Na2 Ni1 O2 (C2/m, monoclinic), gallium replacing nickel (Ga(Ni)), substituted fraction x = 1/7 by r²SCAN+rVV10 → net spin moment of the cell 1 μB, largest spin moment on one atom 0.511 μB